Computed values

## In$_3$Ga$_3$S$_2$Te$_4$ (space group Cm), P replacing S (P$_\text{S}$) (site 1 of 2), 1 in 6
LDA results
remark: doubtful: it includes the strain energy of another functional's geometry
energy of substitution: 1.7 eV

## Mg$_2$Rh$_2$Si(100) surface (space group P4/mbm), 6.1 Å film
r2SCAN results
N(E) within ~0.2 eV of E$_F$: 0.621 states/eV per atom

## Ag$_2$HgSnSe$_4$ (space group Pmn2$_1$)
r2SCAN results
heat of formation: -0.3 eV atom⁻¹

## RbKZnGe (space group Amm2), neutral native K interstitial (K$_\text{i}$), 32-atom cell
r2SCAN results
largest host-atom relaxation distance: 1.849 Å

## TiPdAu2 (space group Pmmn), (100) surface, 4.7 Å film
HLE17 results
work function: 5.4 eV

## TiPdIn (space group P63/mmc), neutral Pd-on-Ti antisite, 36-atom cell
HISS results
N(E) within ~0.4 eV of E$_F$: 0.419 states/eV per atom

## Mn2IrAl (space group F-43m), (110) surface, 6.2 Å film
PBEsol results
surface energy γ: 2.8 J m-2

## Sc5Ag4Zn (space group P4/mmm), (101) surface, 13.2 Å film
r2SCAN results
N(E) within ~0.2 eV of E$_F$: 0.829 states/eV per atom

## PdNb$_2$S$_4$Se$_2$ (space group C2/m), ultrathin sheet, 1 layer
rVV10 results
work function: 5.5 eV

## YAP (yttrium orthoaluminate), Pb replacing Al (Pb$_\text{Al}$), 1 in 8
r2SCAN results
total magnetic moment per cell: 1 μ_B
maximum local spin moment: 0.220 μ_B

## Sn$_4$GeSi$_9$ (space group Cm), neutral Sn vacancy defect (Vac$_\text{Sn}$) (site 2 of 4), 42-atom cell, from the pure elements
HSE06 results
remark: doubtful: it includes the strain energy of another functional's geometry
formation energy E$_f$: 0.0 eV

## PdPtSe$_2$O$_6$ (space group P-1)
LDA results
remark: doubtful: it includes the strain energy of another functional's geometry
heat of formation: -0.8 eV atom⁻¹